Calculated properties

Calculations on Eu4La3Pt4Ni12 in I-42m with PBE+U yield a heat of formation of -0.4 eV/atom. With DFT-LDA, we obtain for Bi4SbO4I in C2/m (remark: doubtful: it includes the strain energy of another functional's geometry) a heat of formation of -1.1 eV/atom. With PET-MAD-S 1.6 (machine-learned potential), we obtain for Al3B3N5As in P3m1 (remark: doubtful: it includes the strain energy of another functional's geometry) a heat of formation of -0.5 eV/atom. Calculations on ordered In0.75Ga0.25P in R3m with WC (remark: doubtful: it includes the strain energy of another functional's geometry) yield a heat of formation of -0.2 eV/atom. With SevenNet-l3i5 (machine-learned potential), we obtain for Fe7PtPd6 in P4/mmm a heat of formation of -0.1 eV/atom. Calculations on Sr2PbTiO6 in P4/mmm with DFT (PBEsol) yield a heat of formation of -2.4 eV/atom. With PET-OMat-S (machine-learned potential), we obtain for La2Ru3Pt3B4 in P6/mmm a heat of formation of -0.5 eV/atom. With DFT (PBEsol), we obtain for Na2MnCoAs2 in P-4m2 (remark: doubtful) a heat of formation of -0.3 eV/atom. Calculations on Al2NP in P3m1 with SCAN yield a heat of formation of -0.9 eV/atom. Calculations on CuCo6Ni in Pm with PET-OMat-S (machine-learned potential) yield a heat of formation of 0.1 eV/atom. With SCAN, we obtain for CuPt-ordered InAlP2 in R3m (remark: doubtful: it includes the strain energy of another functional's geometry) a heat of formation of -0.5 eV/atom. With DFT-LDA, we obtain for Ga5InN6 in P3m1 (remark: doubtful: it includes the strain energy of another functional's geometry) a heat of formation of -0.6 eV/atom.